Task: estimate the r²SCAN result for the (010) surface of Ta2O5 (Pmmn) (19.5 Å film) (remark: doubtful: it includes the strain energy of another functional's geometry).
Answer: surface energy 0.81 J/m^2